Relaxed structures from a DFT study of interstitial O near the interface of amorphous Al2O3 on monolayer MoS2

They can include metastable forms and reference structures, such as a clean host or a free molecule. Learned potentials proposed many of the starting structures, and made any amorphous part.

A periodic cell (Al60H8Mo16O95S32, charge -2), relaxed in r2SCAN+rVV10:
211
Lattice="12.6898 0 0 0 10.9897 0 0 0 19.6064" pbc="T T T"
S 3.728 1.881 1.511
S 6.921 1.863 1.5
S 10.087 1.866 1.55
S 5.313 4.62 1.533
S 8.51 4.618 1.528
S 3.745 7.319 1.482
S 6.905 7.353 1.541
S 2.138 10.117 1.498
S 5.349 10.117 1.471
S 8.506 10.098 1.529
S 0.519 1.874 1.629
S 2.137 4.627 1.596
S 11.684 4.617 1.557
S 0.591 7.346 1.554
S 10.086 7.361 1.555
S 11.623 10.097 1.578
Mo 5.325 0.955 3.047
Mo 3.748 9.168 2.954
Mo 8.487 0.942 3.081
Mo 11.645 0.93 3.133
Mo 2.158 0.951 3.08
Mo 0.551 3.701 3.149
Mo 3.741 3.688 3.095
Mo 6.924 3.681 3.068
Mo 10.085 3.707 3.104
Mo 8.497 6.436 3.096
Mo 11.677 6.444 3.108
Mo 2.224 6.474 3.143
Mo 5.283 6.456 3.111
Mo 0.559 9.19 3.084
Mo 6.908 9.201 3.071
Mo 10.067 9.187 3.122
S 3.751 1.844 4.624
S 6.896 1.853 4.631
S 5.354 4.584 4.621
S 6.904 7.373 4.646
S 2.196 10.057 4.568
S 5.289 10.093 4.589
S 0.568 1.836 4.681
S 10.055 1.869 4.653
S 2.166 4.612 4.675
S 8.482 4.604 4.651
S 11.66 4.639 4.668
S 0.581 7.374 4.67
S 10.078 7.351 4.664
S 8.469 10.111 4.657
S 11.671 10.084 4.676
S 3.795 7.259 4.848
O 4.005 6.369 6.179
H 1.998 10.637 6.567
H 8.243 6.995 6.766
H 8.924 1.786 7.002
H 3.122 2.266 7.343
O 11.326 3.45 7.325
O 2.163 2.587 7.413
O 2.203 10.865 7.49
O 11.613 6.511 7.699
O 8.473 6.82 7.693
O 10.477 9.077 7.67
O 12.257 0.581 7.834
O 9.358 1.553 7.829
O 4.665 1.952 7.809
O 0.678 8.843 7.891
O 6.606 4.473 8.003
Al 3.982 6.416 7.951
Al 11.139 1.959 8.135
O 3.84 4.669 8.124
Al 11.968 4.819 8.119
O 1.034 5.275 8.07
Al 10.18 7.469 8.169
Al 11.924 9.811 8.224
Al 1.243 1.26 8.253
Al 0.74 7.084 8.311
O 2.658 7.531 8.294
Al 5.217 3.52 8.423
Al 2.206 4.041 8.492
O 5.593 7.09 8.473
Al 2.446 9.323 8.474
O 4.459 9.803 8.451
Al 7.066 6.006 8.575
Al 5.11 0.513 8.695
O 6.78 0.988 9.136
O 0.378 2.667 9.263
Al 8.503 1.341 9.399
Al 5.406 8.597 9.389
O 2.254 1.032 9.696
O 10.72 1.863 9.895
O 11.52 4.749 9.855
O 10.042 7.126 9.878
O 0.178 7.245 10.015
O 11.942 9.84 10.017
O 5.219 3.337 10.217
O 2.571 3.683 10.168
O 6.793 9.257 10.221
O 9.285 10.935 10.156
O 7.516 6.12 10.292
O 2.089 9.589 10.25
O 4.789 0.486 10.501
O 7.96 2.501 10.638
Al 11.73 3.161 10.648
O 3.611 6.102 10.566
Al 1.557 2.341 10.664
Al 11.472 6.321 10.741
Al 11.102 0.214 10.805
Al 6.137 1.859 10.859
O 4.572 8.519 10.929
Al 0.511 8.784 10.913
Al 3.063 0.078 10.957
Al 3.925 4.461 11.078
Al 8.134 10.012 11.052
Al 8.859 7.048 11.283
O 12.676 0.899 11.411
Al 3.337 7.455 11.604
Al 5.558 9.875 11.75
O 0.434 3.194 11.849
Al 6.749 5.535 11.766
O 9.078 8.742 11.799
O 6.996 0.095 11.99
O 10.507 3.449 12.016
Al 8.787 3.054 12.059
O 10.166 6.147 12.09
O 2.521 1.6 12.152
O 1.685 7.899 12.165
O 5.251 4.888 12.327
O 12.502 5.649 12.261
O 11.965 8.356 12.322
O 3.859 10.315 12.437
O 10.537 10.749 12.506
O 5.821 2.202 12.631
O 7.651 4.25 12.665
O 2.803 4.309 12.662
O 7.67 6.72 12.716
Al 0.666 1.488 12.915
Al 10.436 9.027 12.971
Al 0.946 4.38 13.099
Al 10.893 4.858 13.077
Al 0.391 7.122 13.143
O 8.766 1.737 13.2
O 6.161 8.957 13.191
O 3.937 7.085 13.331
Al 7.03 1.178 13.615
Al 3.136 2.655 13.618
Al 10.258 0.976 13.719
Al 6.023 3.748 13.688
O 1.341 10.961 13.781
Al 3.081 10.768 13.881
Al 3.336 5.54 14.002
O 11.931 1.49 14.1
Al 8.06 5.654 14.077
O 1.407 2.792 14.152
O 1.489 5.827 14.157
Al 4.854 8.335 14.165
O 12.122 4.287 14.311
O 9.585 4.714 14.298
O 9.407 8.6 14.443
O 4.286 3.813 14.496
O 3.673 1.24 14.663
O 12.021 7.102 14.683
O 6.834 2.554 14.821
O 6.514 5.186 14.802
Al 7.436 9.079 14.752
O 6.896 10.842 14.805
O 3.63 9.456 14.944
O 11.653 9.716 14.989
Al 0.226 10.881 15.123
O 9.709 0.38 15.232
Al 12.544 2.769 15.391
O 5.976 8.184 15.502
Al 0.012 5.585 15.663
O 8.432 6.507 15.686
Al 10.101 7.061 15.74
O 3.598 5.818 15.8
Al 9.866 4.278 16.027
Al 12.488 8.327 16.023
Al 9.992 9.741 16.031
O 10.759 2.755 16.246
O 1.135 9.545 16.158
O 0.47 1.235 16.267
Al 4.372 4.283 16.255
Al 4.04 1.381 16.408
O 10.962 5.601 16.396
O 8.201 9.557 16.424
O 0.631 4.059 16.482
Al 2.852 9.477 16.523
Al 6.977 2.692 16.587
Al 7.059 5.449 16.577
O 0.912 6.939 16.631
Al 7.024 10.946 16.649
Al 9.806 1.333 16.703
O 3.314 2.954 16.814
O 8.296 4.07 16.776
O 10.829 8.274 16.782
O 5.695 1.258 16.876
O 5.866 4.031 17.044
Al 2.596 6.567 17.103
O 2.972 0.151 17.208
O 8.113 1.379 17.156
Al 5.535 8.015 17.195
O 3.604 8.081 17.321
O 10.517 10.921 17.501
Al 1.934 3.77 17.615
Al 1.334 0.753 17.699
O 6.298 6.588 17.664
O 5.905 9.723 17.696
H 11.301 10.775 18.067
O 2.612 5.23 18.179
H 5.514 10.109 18.491
O 1.505 2.321 18.561
O 0.299 10.713 18.593
H 1.032 2.323 19.426
H 0.564 10.195 19.355

A periodic cell (Al60H8Mo16O95S32), relaxed in HSE06+D3(BJ):
211
Lattice="12.6898 0 0 0 10.9897 0 0 0 19.6064" pbc="T T T"
S 3.146 2.421 1.535
S 6.321 2.417 1.522
S 9.506 2.417 1.537
S 4.723 5.138 1.509
S 7.915 5.138 1.502
S 11.094 5.16 1.538
S 3.13 7.911 1.51
S 6.319 7.909 1.523
S 9.517 7.927 1.504
S 12.673 7.912 1.52
S 4.716 10.674 1.505
S 7.933 10.676 1.502
S 11.064 10.663 1.55
S 12.645 2.435 1.607
S 1.548 5.156 1.565
S 1.578 10.655 1.554
Mo 4.703 6.971 3.038
Mo 7.945 6.975 3.025
Mo 6.327 9.787 3.024
Mo 1.57 1.508 3.082
Mo 4.732 1.502 3.06
Mo 7.911 1.501 3.059
Mo 11.071 1.494 3.096
Mo 3.153 4.244 3.079
Mo 6.322 4.251 3.056
Mo 9.495 4.254 3.067
Mo 12.661 4.265 3.118
Mo 1.564 7.002 3.07
Mo 11.085 7.005 3.056
Mo 3.166 9.729 3.066
Mo 9.489 9.745 3.07
Mo 12.655 9.737 3.066
S 6.33 7.92 4.448
S 3.163 2.41 4.608
S 6.321 2.421 4.596
S 9.48 2.426 4.607
S 12.666 2.414 4.637
S 1.575 5.18 4.63
S 4.742 5.164 4.604
S 7.906 5.171 4.596
S 11.063 5.198 4.61
S 3.159 7.901 4.607
S 9.493 7.906 4.591
S 12.664 7.912 4.606
S 1.562 10.638 4.572
S 11.074 10.645 4.619
S 4.75 10.66 4.596
S 7.898 10.662 4.6
O 6.346 7.959 5.924
H 1.61 0.225 6.616
H 7.816 7.786 6.919
H 8.732 2.652 7.119
O 11.048 4.11 7.343
H 2.868 2.92 7.354
O 1.9 3.221 7.388
O 1.93 0.494 7.486
O 11.306 7.174 7.719
O 10.216 9.73 7.677
O 4.37 2.63 7.81
O 8.168 7.514 7.785
O 12.006 1.234 7.855
O 9.122 2.262 7.902
O 0.408 9.484 7.888
O 6.287 5.145 8.061
O 3.497 5.376 8.149
Al 11.659 5.488 8.14
O 0.725 5.933 8.088
Al 10.932 2.639 8.211
Al 9.878 8.142 8.214
Al 11.654 10.463 8.245
Al 0.997 1.897 8.252
Al 0.422 7.734 8.331
O 2.378 8.162 8.348
Al 4.895 4.196 8.443
Al 1.844 4.642 8.506
Al 2.169 9.962 8.504
O 4.194 10.486 8.466
Al 6.771 6.67 8.635
Al 4.808 1.204 8.727
O 5.254 7.714 8.663
Al 3.602 7.002 8.81
O 6.478 1.674 9.155
O 0.143 3.349 9.222
Al 8.197 2.005 9.421
Al 5.162 9.317 9.406
O 2.008 1.694 9.694
O 11.225 5.427 9.873
O 9.769 7.817 9.923
O 10.533 2.527 9.967
O 12.583 7.906 10.031
O 11.678 10.504 10.029
O 9.012 0.641 10.182
O 4.893 3.974 10.232
O 2.265 4.345 10.191
O 7.258 6.778 10.342
O 6.52 9.956 10.271
O 1.811 10.246 10.266
O 4.509 1.135 10.533
O 3.331 6.751 10.563
Al 1.251 2.966 10.676
O 7.675 3.174 10.657
Al 11.428 3.882 10.706
Al 10.878 0.888 10.831
Al 11.182 7.002 10.77
Al 5.86 2.518 10.884
O 4.29 9.166 10.927
Al 0.229 9.444 10.926
Al 2.778 0.735 10.976
Al 3.637 5.04 11.134
Al 7.876 10.704 11.096
Al 8.586 7.735 11.328
O 12.502 1.527 11.41
Al 3.063 8.153 11.663
Al 6.489 6.21 11.807
O 8.807 9.431 11.847
Al 5.281 10.558 11.759
O 0.14 3.845 11.858
O 6.713 0.783 12.01
O 10.204 4.142 12.044
Al 8.493 3.727 12.082
O 9.895 6.838 12.124
O 2.258 2.264 12.172
O 1.407 8.534 12.161
O 4.969 5.566 12.307
O 12.218 6.3 12.264
O 11.702 9.021 12.33
O 3.561 10.951 12.448
O 10.295 0.438 12.51
O 5.535 2.882 12.642
O 7.361 4.917 12.699
O 2.521 4.979 12.664
O 7.394 7.395 12.757
Al 0.406 2.145 12.935
Al 10.19 9.708 13.013
Al 0.651 5.035 13.11
Al 10.6 5.545 13.104
Al 0.106 7.769 13.141
O 8.485 2.406 13.214
O 5.863 9.634 13.198
O 3.656 7.738 13.342
Al 6.746 1.856 13.625
Al 2.849 3.314 13.636
Al 9.978 1.649 13.716
Al 5.742 4.416 13.698
O 1.063 0.64 13.816
Al 2.798 0.454 13.889
Al 3.036 6.197 14.026
O 11.653 2.155 14.098
Al 7.768 6.324 14.112
O 1.122 3.464 14.153
O 1.205 6.484 14.152
Al 4.559 9.015 14.169
O 11.833 4.955 14.317
O 9.296 5.402 14.317
O 3.993 4.485 14.492
O 9.129 9.258 14.467
O 3.39 1.907 14.678
O 11.744 7.762 14.673
O 6.606 0.525 14.804
O 6.537 3.221 14.83
O 6.215 5.851 14.817
Al 7.138 9.755 14.754
O 3.31 10.111 14.944
O 11.374 10.365 14.944
Al 12.601 0.577 15.121
O 9.434 1.038 15.22
Al 12.242 3.444 15.393
O 5.68 8.854 15.497
Al 12.404 6.255 15.665
O 8.133 7.17 15.716
Al 9.794 7.736 15.749
O 3.295 6.461 15.822
Al 9.571 4.958 16.038
Al 12.193 8.991 15.996
Al 9.692 10.403 16.021
O 10.457 3.427 16.236
Al 4.096 4.937 16.247
O 0.8 10.248 16.244
O 0.16 1.913 16.268
Al 3.745 2.048 16.422
O 10.67 6.282 16.401
O 7.905 10.231 16.42
O 0.334 4.729 16.481
Al 2.537 10.139 16.52
Al 6.731 0.63 16.639
Al 6.688 3.362 16.589
Al 6.763 6.116 16.593
O 0.625 7.618 16.615
Al 9.507 2.004 16.68
O 3.027 3.627 16.83
O 8.002 4.739 16.788
O 10.549 8.952 16.774
O 5.399 1.921 16.889
O 7.82 2.047 17.144
O 5.576 4.694 17.059
Al 2.294 7.223 17.11
O 2.671 0.813 17.217
Al 5.236 8.684 17.184
O 3.299 8.747 17.32
O 10.222 0.61 17.489
Al 1.633 4.437 17.61
Al 1.02 1.399 17.685
O 5.99 7.259 17.669
O 5.619 10.387 17.695
H 11.004 0.504 18.054
O 2.266 5.905 18.211
H 5.114 10.822 18.386
O 1.189 2.978 18.558
O 12.68 0.492 18.725
H 0.174 10.587 18.999
H 0.639 2.993 19.358

A periodic cell (Al60H8Mo16O95S32, charge -1, net moment 1 μB), relaxed in HSE06+D3(BJ):
211
Lattice="12.6898 0 0 0 10.9897 0 0 0 19.6064" pbc="T T T"
S 4.076 1.526 1.629
S 7.245 1.532 1.642
S 10.409 1.533 1.648
S 2.492 4.25 1.628
S 5.66 4.268 1.63
S 8.834 4.273 1.637
S 12.003 4.267 1.63
S 0.898 7.028 1.648
S 4.099 7.022 1.603
S 7.247 7.023 1.631
S 10.393 7.035 1.627
S 2.499 9.779 1.623
S 5.662 9.777 1.628
S 8.827 9.779 1.637
S 0.881 1.527 1.707
S 11.959 9.773 1.663
Mo 2.528 6.087 3.135
Mo 2.503 0.611 3.173
Mo 5.655 0.612 3.171
Mo 8.825 0.614 3.178
Mo 11.973 0.604 3.193
Mo 0.902 3.383 3.188
Mo 4.072 3.351 3.168
Mo 7.245 3.366 3.173
Mo 10.42 3.366 3.179
Mo 5.657 6.101 3.159
Mo 8.827 6.105 3.165
Mo 11.97 6.1 3.157
Mo 4.085 8.84 3.153
Mo 0.888 8.89 3.157
Mo 7.243 8.863 3.163
Mo 10.394 8.851 3.183
S 0.922 7.023 4.581
S 0.894 1.53 4.703
S 4.075 1.525 4.702
S 7.239 1.534 4.71
S 10.408 1.539 4.713
S 2.501 4.292 4.702
S 5.654 4.274 4.7
S 8.831 4.28 4.711
S 12.007 4.3 4.696
S 4.079 7.015 4.692
S 7.239 7.026 4.686
S 10.4 7.022 4.705
S 2.497 9.752 4.675
S 5.656 9.766 4.697
S 8.816 9.773 4.715
S 11.99 9.762 4.718
O 1.026 7.018 6.055
H 1.935 10.756 6.596
H 8.187 7.039 6.782
H 8.692 1.631 6.946
O 11.25 3.517 7.307
H 3.093 2.334 7.369
O 2.135 2.659 7.403
O 2.12 10.964 7.517
O 11.5 6.512 7.713
O 8.404 6.94 7.72
O 10.445 9.134 7.682
O 12.168 0.682 7.813
O 9.206 1.581 7.752
O 4.62 2.109 7.809
O 0.605 8.95 7.911
Al 10.966 2.008 8.016
O 6.557 4.621 8.015
O 3.789 4.872 8.061
O 0.95 5.324 8.112
Al 0.612 7.141 8.122
Al 11.902 4.83 8.185
Al 10.128 7.532 8.19
Al 11.86 9.913 8.238
Al 1.145 1.378 8.266
O 2.635 7.642 8.308
Al 5.17 3.673 8.405
Al 2.165 4.138 8.417
O 4.497 9.982 8.385
Al 2.317 9.402 8.47
Al 7.018 6.136 8.612
O 5.519 7.202 8.572
Al 5.086 0.672 8.69
Al 3.861 6.494 8.742
O 6.738 1.155 9.155
O 0.361 2.781 9.256
Al 5.398 8.8 9.339
Al 8.49 1.48 9.413
O 2.158 1.149 9.712
O 10.546 1.963 9.765
O 11.441 4.74 9.897
O 9.995 7.206 9.891
O 0.09 7.313 9.923
O 11.903 9.989 10.03
O 2.599 3.846 10.098
O 9.196 0.032 10.159
O 5.186 3.477 10.199
O 6.74 9.402 10.249
O 2.016 9.698 10.236
O 7.478 6.244 10.317
O 4.729 0.611 10.488
O 3.629 6.223 10.503
Al 1.581 2.548 10.625
O 7.92 2.63 10.649
Al 11.695 3.085 10.661
Al 11.424 6.345 10.698
Al 10.947 0.304 10.775
Al 6.117 1.986 10.842
O 4.496 8.65 10.849
Al 0.428 8.825 10.845
Al 3.002 0.185 10.921
Al 3.928 4.53 11.099
Al 8.082 10.114 11.106
Al 8.843 7.153 11.304
O 12.347 1.251 11.382
Al 3.291 7.616 11.595
Al 5.492 10.02 11.706
O 0.459 3.353 11.813
Al 6.735 5.663 11.787
O 9.049 8.844 11.82
O 6.928 0.23 11.985
O 10.477 3.47 12.043
O 2.455 1.727 12.114
Al 8.741 3.169 12.071
O 10.119 6.194 12.065
O 1.623 7.944 12.08
O 12.451 5.747 12.235
O 5.213 5.04 12.302
O 11.93 8.47 12.296
O 3.774 10.411 12.398
O 10.445 10.855 12.492
O 5.754 2.337 12.601
O 2.778 4.442 12.613
O 7.596 4.36 12.668
O 7.647 6.833 12.739
Al 0.57 1.67 12.852
Al 10.848 4.925 13.047
Al 10.428 9.151 13.01
Al 0.9 4.513 13.081
Al 0.325 7.217 13.095
O 6.084 9.08 13.135
O 8.685 1.848 13.198
O 3.88 7.206 13.282
Al 6.957 1.299 13.59
Al 3.067 2.769 13.594
O 1.236 0.112 13.669
Al 10.193 1.108 13.679
Al 5.968 3.862 13.669
Al 2.976 10.898 13.822
Al 3.282 5.66 13.978
O 11.869 1.609 14.08
O 1.35 2.926 14.117
Al 8.017 5.742 14.078
O 1.45 5.946 14.113
Al 4.779 8.484 14.113
O 12.076 4.402 14.289
O 9.536 4.801 14.274
O 9.339 8.69 14.439
O 4.219 3.929 14.457
O 3.583 1.35 14.625
O 11.968 7.206 14.634
Al 7.364 9.196 14.712
O 6.746 2.66 14.797
O 6.455 5.29 14.781
O 6.82 10.952 14.763
O 3.53 9.578 14.878
O 11.575 9.815 14.867
Al 0.126 0.029 15.027
O 9.654 0.491 15.188
Al 12.476 2.888 15.369
O 5.898 8.305 15.441
Al 12.626 5.7 15.635
O 8.38 6.586 15.68
Al 10.029 7.181 15.711
O 3.533 5.918 15.774
Al 12.422 8.443 15.942
Al 9.799 4.397 16.006
Al 9.911 9.853 15.981
O 1.043 9.679 16.066
O 0.402 1.341 16.215
O 10.688 2.87 16.22
Al 4.313 4.386 16.214
Al 3.958 1.49 16.37
O 10.897 5.723 16.364
O 8.124 9.674 16.379
O 0.563 4.173 16.454
Al 2.753 9.588 16.456
Al 6.948 0.071 16.597
Al 6.906 2.8 16.555
Al 6.99 5.551 16.554
O 0.847 7.063 16.575
Al 9.733 1.445 16.655
O 8.225 4.171 16.75
O 10.781 8.405 16.722
O 5.613 1.362 16.839
O 3.246 3.071 16.785
O 5.797 4.137 17.019
O 8.039 1.485 17.107
Al 2.517 6.673 17.062
Al 5.451 8.127 17.13
O 2.887 0.255 17.16
O 3.518 8.198 17.255
O 10.446 0.042 17.448
Al 1.861 3.882 17.586
O 6.212 6.706 17.609
O 5.833 9.828 17.643
Al 1.244 0.85 17.651
H 11.233 10.889 18.002
O 2.505 5.353 18.159
H 5.373 10.243 18.375
O 1.413 2.421 18.524
O 0.24 10.796 18.55
H 1.121 2.387 19.449
H 0.386 10.352 19.382

A periodic cell (Al60H8Mo16O95S32, charge -1, net moment 1 μB), relaxed in HSE06+D3(BJ):
211
Lattice="12.6898 0 0 0 10.9897 0 0 0 19.6064" pbc="T T T"
S 4.548 0.935 1.527
S 7.723 0.942 1.526
S 10.899 0.951 1.542
S 2.977 3.708 1.523
S 6.144 3.688 1.504
S 9.312 3.689 1.519
S 12.455 3.711 1.532
S 1.364 6.426 1.522
S 4.554 6.409 1.501
S 7.722 6.438 1.51
S 10.889 6.452 1.516
S 2.967 9.13 1.498
S 6.146 9.192 1.508
S 9.31 9.201 1.514
S 12.471 9.192 1.541
S 1.412 0.946 1.585
Mo 6.137 5.509 3.048
Mo 9.311 5.525 3.049
Mo 4.575 8.231 3.039
Mo 7.725 8.279 3.041
Mo 6.138 0.019 3.06
Mo 9.31 0.031 3.066
Mo 12.477 0.029 3.078
Mo 1.371 2.846 3.065
Mo 4.561 2.804 3.052
Mo 7.721 2.783 3.053
Mo 10.891 2.783 3.073
Mo 2.965 5.531 3.055
Mo 12.467 5.536 3.065
Mo 1.363 8.246 3.054
Mo 10.882 8.277 3.059
Mo 2.991 10.92 3.076
S 2.977 9.126 4.533
S 1.4 0.966 4.573
S 4.553 0.952 4.59
S 7.719 0.95 4.596
S 10.893 0.951 4.609
S 2.986 3.711 4.587
S 6.141 3.692 4.596
S 9.299 3.701 4.595
S 12.476 3.713 4.605
S 1.371 6.435 4.606
S 4.56 6.425 4.595
S 7.723 6.444 4.572
S 10.877 6.448 4.592
S 6.141 9.174 4.591
S 9.297 9.187 4.593
S 12.472 9.181 4.602
O 2.977 9.053 6.01
H 1.911 0.045 6.614
H 8.183 6.949 6.784
H 8.619 1.626 6.937
O 11.126 3.715 7.312
H 2.938 2.512 7.368
O 1.983 2.834 7.42
O 1.983 0.159 7.566
O 8.309 7.057 7.739
O 10.329 9.325 7.727
O 12.05 0.862 7.847
O 9.104 1.743 7.755
O 4.477 2.267 7.826
O 11.416 6.732 7.773
O 0.487 9.069 7.913
Al 10.855 2.201 8.034
O 6.411 4.79 8.042
O 3.648 5.027 8.094
O 0.83 5.525 8.094
Al 11.773 5.025 8.196
Al 10.01 7.725 8.235
Al 1.019 1.551 8.304
Al 11.765 10.083 8.261
Al 5.029 3.83 8.428
Al 2.016 4.302 8.447
Al 0.512 7.317 8.353
O 2.451 7.745 8.425
Al 2.244 9.55 8.414
O 4.343 10.131 8.437
Al 6.89 6.301 8.64
O 5.384 7.365 8.61
Al 4.948 0.832 8.707
Al 3.736 6.638 8.793
O 6.607 1.312 9.164
O 0.234 2.982 9.277
Al 8.363 1.652 9.417
Al 5.27 8.96 9.382
O 2.014 1.336 9.759
O 10.413 2.158 9.778
O 11.319 4.937 9.916
O 9.859 7.397 9.935
O 12.645 7.493 10.048
O 2.45 4.033 10.134
O 11.798 10.171 10.058
O 9.07 0.212 10.184
O 5.042 3.635 10.225
O 1.9 9.86 10.221
O 7.342 6.422 10.347
O 6.618 9.569 10.277
O 4.597 0.777 10.508
O 3.513 6.386 10.555
Al 1.44 2.731 10.669
O 7.783 2.798 10.66
Al 11.556 3.277 10.686
Al 10.818 0.482 10.796
Al 11.267 6.521 10.76
Al 2.868 0.338 10.925
Al 5.983 2.148 10.866
O 4.377 8.813 10.895
Al 0.319 9.036 10.91
Al 3.792 4.69 11.139
Al 7.955 10.296 11.134
Al 8.696 7.343 11.346
O 12.209 1.443 11.402
Al 3.164 7.787 11.634
Al 5.358 10.193 11.741
O 0.313 3.542 11.847
Al 6.592 5.837 11.816
O 8.916 9.03 11.866
O 6.792 0.405 12.008
Al 8.597 3.345 12.085
O 10.331 3.662 12.062
O 9.968 6.375 12.108
O 1.502 8.143 12.133
O 2.31 1.911 12.157
O 5.077 5.2 12.337
O 12.3 5.932 12.282
O 11.808 8.673 12.354
O 3.63 10.588 12.418
O 10.314 0.052 12.516
O 5.621 2.509 12.627
O 7.46 4.537 12.692
O 2.635 4.617 12.652
O 7.496 7.013 12.77
Al 0.424 1.853 12.884
Al 0.753 4.694 13.122
Al 10.697 5.103 13.09
Al 0.191 7.402 13.138
Al 10.3 9.345 13.067
O 8.543 2.028 13.217
O 5.941 9.261 13.175
O 3.748 7.375 13.321
Al 6.818 1.477 13.62
Al 2.914 2.945 13.634
O 1.082 0.287 13.692
Al 10.046 1.288 13.706
Al 5.824 4.034 13.702
Al 2.824 0.086 13.84
Al 3.141 5.832 14.014
O 11.719 1.792 14.108
Al 7.868 5.92 14.11
O 1.309 6.129 14.144
Al 4.633 8.662 14.15
O 1.197 3.107 14.156
O 11.925 4.582 14.329
O 9.386 4.98 14.313
O 4.073 4.096 14.499
O 9.187 8.869 14.48
O 3.424 1.521 14.661
O 11.822 7.383 14.672
Al 7.213 9.375 14.747
O 6.671 0.143 14.793
O 6.607 2.837 14.828
O 6.308 5.464 14.81
O 3.381 9.76 14.905
O 11.414 9.995 14.892
Al 12.667 0.2 15.054
O 9.494 0.671 15.211
Al 12.321 3.062 15.404
O 5.748 8.483 15.479
Al 12.465 5.878 15.678
O 8.223 6.765 15.714
O 3.382 6.088 15.807
Al 9.868 7.364 15.752
Al 9.641 4.576 16.046
Al 12.267 8.617 15.979
Al 9.751 10.036 16.02
O 0.892 9.843 16.075
O 0.249 1.51 16.245
O 10.531 3.047 16.254
Al 4.146 4.553 16.26
Al 3.792 1.653 16.405
O 10.738 5.905 16.404
O 7.964 9.854 16.416
O 0.4 4.349 16.491
Al 2.597 9.762 16.48
Al 6.788 0.251 16.628
Al 6.747 2.979 16.587
Al 6.832 5.731 16.586
O 0.692 7.234 16.621
Al 9.569 1.624 16.681
O 3.081 3.23 16.824
O 8.068 4.351 16.788
O 10.628 8.587 16.758
O 5.45 1.54 16.866
O 7.877 1.664 17.138
O 5.638 4.315 17.051
Al 2.366 6.843 17.093
O 2.715 0.424 17.205
Al 5.297 8.309 17.167
O 3.363 8.371 17.279
O 10.27 0.22 17.478
Al 1.701 4.046 17.614
O 6.06 6.888 17.645
Al 1.067 1.017 17.702
O 5.665 10.018 17.671
H 11.078 0.077 18.009
O 2.37 5.509 18.178
H 5.167 10.458 18.363
O 0.012 10.944 18.525
O 1.217 2.599 18.564
H 0.151 10.459 19.338
H 0.722 2.709 19.389
